Simulation summary

Calculations on Ba3Fe4Zn2As4P2 [I4mm] with DFT (r2SCAN) yield a calculated band gap of 0.00 eV.